sapphire (Al2O3), oxygen-site chlorine complexed with an oxygen interstitial (Cl_O–O_i), charge 0, spin 1/2, about C1 symmetry, nucleus: O with 4 Al at 1.78 to 2.03 Å, 2.2 Å from the atom with the most spin; PBEsol on HSE06 geometries (remark: this charge is never the stable one); isotropic part of the ¹⁷O hyperfine tensor: -24.0 MHz; electron–nuclear dipolar coupling constant T for ¹⁷O (A∥ = A_iso + 2T): -7.07 MHz; CQ(¹⁷O): 1.73 MHz; net unpaired spin inside the atomic Voronoi polyhedron: 0.041 electrons
ferroelectric orthorhombic HfO2, hafnium-site titanium (Ti_Hf), charge -1, spin 1/2, about C1 symmetry, nucleus: O with 2 Hf at 2.01 to 2.10 Å and 1 Ti at 2.11 Å, 2.11 Å from the atom with the most spin; PBEsol on HSE06 geometries (remark: the electron may be partly the host's own); isotropic part of the ¹⁷O hyperfine tensor: 3.96 MHz; electron–nuclear dipolar coupling constant T for ¹⁷O (A∥ = A_iso + 2T): -1.24 MHz; CQ(¹⁷O): 1.55 MHz; net unpaired spin inside the atomic Voronoi polyhedron: 0.011 electrons